First-principles data

- Ru (P6$_3$/mmc), O_i–P_Ru defect pair, 96-site supercell, 1.66 Å apart, sharing no host neighbours, O beside 3 Ru: PBEsol on rescaled r²SCAN geometries (remark: not checked against measurements) binding energy (positive if they attract) 1.380 eV
- Mo (Im$\bar{3}$m), interstitial-interstitial B–O complex, 108-site supercell, 2.92 Å apart, sharing 1 host neighbour, B beside 6 Mo, O beside 5 Mo: PBEsol on rescaled r²SCAN geometries (remark: not checked against measurements; the interaction reaches far, so further shells and periodic images may matter) binding energy (positive if they attract) 0.513 eV
- Cu (Fm-3m), Ir-H pair (Ir on Cu's site and interstitial H), 108-site supercell: PBEsol on rescaled r²SCAN geometries (remark: not checked against measurements) binding energy (of the most stable configuration found, positive if they attract) 0.133 eV